Calculations on Al4GeSiTe2 (I-4) with HSE yield a birefringence at 248 nm from the HSE06 band structure of 0.252 and a HSE06 refractive index at 248 nm of 2.66.
With HSE, we obtain for K2CoPt2S4 (C2/m) a birefringence at 248 nm from the HSE06 band structure of 0.324 and a HSE06 refractive index at 248 nm of 2.20.